Calculations on the Ir-Ag-Cu compound Ir3Ag2Cu2 (space group #107) with TPSS (remark: doubtful: it includes the strain energy of another functional's geometry) yield a formation energy of 0.20 eV atom⁻¹. Calculations on In5GaP6 (indium gallium phosphide) (space group #156) with r2SCAN yield a formation energy of -0.37 eV atom⁻¹. Calculations on SbBTe (space group #166) with r2SCAN (remark: doubtful: it includes the strain energy of another functional's geometry) yield a formation energy of 0.59 eV atom⁻¹. Calculations on RbGeBi (space group #186) with r2SCAN yield a formation energy of -0.23 eV atom⁻¹. Calculations on LaZnGe (lanthanum zinc germanide) (space group #194) with SevenNet-l3i5 (machine-learned potential) yield a formation energy of -0.71 eV atom⁻¹. With PBEsol, we obtain for UBi2 (uranium dibismuthide) (space group #62) a formation energy of 0.13 eV atom⁻¹. In the lab, UBi2 (P4/nmm) shows a formation enthalpy of -102 kJ/mol (298 K). Calculations on Co6Ag2FeNi (space group Amm2) with r2SCAN yield a formation energy of 0.14 eV atom⁻¹. Calculations on Hg3STe2 (space group #5) (C2 site ordering, fraction of unlike pairs = 48%) with PBEsol+D3(BJ) (remark: doubtful: it relaxed to a cell whose proportions differ from the given one's by over 8%) yield a formation energy of -0.13 eV atom⁻¹. With PBEsol, we obtain for RbTlSc2Te4 (rubidium thallium scandium telluride) (space group #187) a formation energy of -1.06 eV atom⁻¹. Calculations on the Mo-Rh-Ni compound Mo7RhNi2 (space group #156) with PET-OMat-S (machine-learned potential) yield a formation energy of 0.21 eV atom⁻¹. Calculations on MgLa2CoAg (space group P4/mmm) with SCAN (remark: doubtful: it includes the strain energy of another functional's geometry) yield a formation energy of -0.11 eV atom⁻¹. With PET-OMat-S (machine-learned potential), we obtain for V2CoNi2Si4 (space group P3m1) a formation energy of -0.21 eV atom⁻¹.